First-principles data

Within HSE06 on r2SCAN geometries, a Ga atom (bonded to 4 O; 2.71 Å from the defect) at interstitial H (charge -1; as a hydroxyl; nearest metals Ga at 2.5 Å, Ga at 2.7 Å, In at 2.8 Å, Ga at 3.2 Å and Zn at 3.2 Å) in amorphous InGaZnO₄ (remark: such values missed their lab check; a learned potential made the glass; it may ionize in a larger cell; metals trap two of the electrons, and in HSE06 such forms are almost never as stable as charge +1; includes a lasting rearrangement of the glass) is found to have a ⁷¹Ga quadrupolar coupling constant C_Q of 13.0 MHz.